First-principles data

| compound | symmetry | theory | remark | result |
|---|---|---|---|---|
| orthorhombic BaAu$_2$SiS$_4$ | I222 | r2SCAN+rVV10 | - | stiffness matrix element C$_{44}$ 5.3 GPa; stiffness matrix element C$_{55}$ 14.2 GPa; stiffness matrix element C$_{66}$ 19.0 GPa |
| triclinic Ce(H$_2$PO$_2$)$_3$·H$_2$O | P-1 | r2SCAN+rVV10 | - | stiffness matrix element C$_{45}$ -2.5 GPa; stiffness matrix element C$_{46}$ 0.4 GPa; stiffness matrix element C$_{56}$ 0.3 GPa |
| tetragonal Mg$_2$TiO$_4$ | - | r2SCAN | - | stiffness matrix element C$_{11}$ 284 GPa; stiffness matrix element C$_{12}$ 71.9 GPa; stiffness matrix element C$_{13}$ 126 GPa; stiffness matrix element C$_{33}$ 222 GPa; stiffness matrix element C$_{44}$ 108 GPa; stiffness matrix element C$_{66}$ 50.8 GPa |
| Y2In5Ge | Pmmm | r2SCAN | - | stiffness matrix element C$_{44}$ 15.8 GPa; stiffness matrix element C$_{55}$ 24.2 GPa; stiffness matrix element C$_{66}$ 28.1 GPa |
| orthorhombic ordered Sr$_{0.5}$Ca$_{0.5}$Mg$_3$ | Amm2 | r2SCAN | elastically unstable | stiffness matrix element C$_{44}$ -1.2 GPa; stiffness matrix element C$_{55}$ 16.4 GPa; stiffness matrix element C$_{66}$ 22.3 GPa |
| tetragonal BaLaPt$_2$ intermetallic | P4/mmm | r2SCAN | - | stiffness matrix element C$_{11}$ 110 GPa; stiffness matrix element C$_{12}$ 44.7 GPa; stiffness matrix element C$_{13}$ 40.0 GPa; stiffness matrix element C$_{33}$ 117 GPa; stiffness matrix element C$_{44}$ 13.4 GPa; stiffness matrix element C$_{66}$ 17.1 GPa |
| C9H10NO12Pr | P-1 | r2SCAN+rVV10 | - | stiffness matrix element C$_{24}$ 3.8 GPa; stiffness matrix element C$_{25}$ 0.8 GPa; stiffness matrix element C$_{26}$ -16.6 GPa; stiffness matrix element C$_{34}$ -2.4 GPa; stiffness matrix element C$_{35}$ -29.3 GPa; stiffness matrix element C$_{36}$ -1.5 GPa |
| orthorhombic La$_2$O$_2$(CO$_3$) | Ama2 | r2SCAN | - | stiffness matrix element C$_{44}$ 34.2 GPa; stiffness matrix element C$_{55}$ 57.7 GPa; stiffness matrix element C$_{66}$ 44.0 GPa |
| tetragonal ZrRh$_4$Zn$_3$ intermetallic | P4/mmm | r2SCAN | - | stiffness matrix element C$_{11}$ 303 GPa; stiffness matrix element C$_{12}$ 114 GPa; stiffness matrix element C$_{13}$ 156 GPa; stiffness matrix element C$_{33}$ 271 GPa; stiffness matrix element C$_{44}$ 96.6 GPa; stiffness matrix element C$_{66}$ 63.9 GPa |
| Y4Au3Ga | Pmm2 | r2SCAN | - | stiffness matrix element C$_{11}$ 103 GPa; stiffness matrix element C$_{12}$ 69.0 GPa; stiffness matrix element C$_{13}$ 58.6 GPa; stiffness matrix element C$_{22}$ 125 GPa; stiffness matrix element C$_{23}$ 71.8 GPa; stiffness matrix element C$_{33}$ 141 GPa |
| NiCu2 | C2/m | r2SCAN | - | stiffness matrix element C$_{46}$ 4.6 GPa |
| Ni8Rh | I4/mmm | r2SCAN | - | stiffness matrix element C$_{11}$ 392 GPa; stiffness matrix element C$_{12}$ 100 GPa; stiffness matrix element C$_{13}$ 176 GPa; stiffness matrix element C$_{33}$ 313 GPa; stiffness matrix element C$_{44}$ 147 GPa; stiffness matrix element C$_{66}$ 69.0 GPa |
| monoclinic C$_5$H$_6$OS$_2$ | P2$_1$/c | r2SCAN+rVV10 | - | stiffness matrix element C$_{46}$ 4.4 GPa |
| (C3H5ON2)(NO3) | Cc | r2SCAN+rVV10 | - | stiffness matrix element C$_{11}$ 22.3 GPa; stiffness matrix element C$_{12}$ 14.7 GPa; stiffness matrix element C$_{13}$ 9.2 GPa; stiffness matrix element C$_{22}$ 31.8 GPa; stiffness matrix element C$_{23}$ 11.9 GPa; stiffness matrix element C$_{33}$ 88.3 GPa |
| orthorhombic Sm$_3$Tl$_5$ intermetallic | Cmcm | r2SCAN | - | stiffness matrix element C$_{11}$ 93.1 GPa; stiffness matrix element C$_{12}$ 49.0 GPa; stiffness matrix element C$_{13}$ 44.0 GPa; stiffness matrix element C$_{22}$ 93.7 GPa; stiffness matrix element C$_{23}$ 34.3 GPa; stiffness matrix element C$_{33}$ 96.9 GPa |
| defect chalcopyrite CdGa2S4 | I-4 | r2SCAN | - | stiffness matrix element C$_{16}$ 2.1 GPa |